DFT results

Formula  Space group  System  Theory  Remark  Result
Ti_W point defect in 1L Janus WSSe (2H), free-standing  -  -  HSE06  such sites, shapes and spins missed their lab check  separation between the Ti atom and its closest neighbour, S, for q = +1 2.41 Å; Ti Bader charge, charge state +1 1.67 e; separation between the Ti atom and its closest neighbour, S, for q = 0 2.40 Å; Ti Bader charge, charge state 0 1.65 e; total spin magnetization for charge state -1 1 μ_B; separation between the Ti atom and its closest neighbour, S, for q = -1 2.38 Å
Ge$_4$Se$_3$S  P-1  titanium replacing germanium, at the 2i position of the ordered alloy, a site surrounded by 1 S and 2 Se atoms at 2.53 Å on average  HSE06  -  r$_{min}$(Ti–S), charge state q = +1 2.39 Å; Ti displacement from the ideal lattice site, charge state +1 0.53 Å; r$_{min}$(Ti–S), charge state q = 0 2.51 Å; Ti displacement from the ideal lattice site, charge state 0 0.57 Å; r$_{min}$(Ti–S), charge state q = -2 2.50 Å; Ti displacement from the ideal lattice site, charge state -2 0.71 Å